compound & symmetry & case & functional & calculated energy gap [eV] \\
\hline
SbAsO3 & P21/c & sheet, 2 layers & LDA & 3.6 \\